Crystal; System; Theory; Remark; Result
HfCl4/ZrN(100) adsorption system with a bare substrate; non-dissociative adsorption, θ = 0.73 nm⁻²; vdW-DF2; -; shortest bond from adsorbate Hf to surface N 2.10 Å
Hf/N-terminated HfN(100) with adsorbed Hf(NH2)(HF)F; -; rev-vdW-DF2; "the program warned about an electronic state; some starts fell apart, so it may be short-lived"; "shortest bond from adsorbate Hf to surface N 2.07 Å; shortest bond from adsorbate Hf to surface Hf 3.12 Å; shortest bond from adsorbate F to surface Hf 2.29 Å; shortest bond from adsorbate N to surface Hf 2.33 Å; longest Hf-F bond length within the adsorbate 2.39 Å; F-H bond length within the adsorbate 0.97 Å"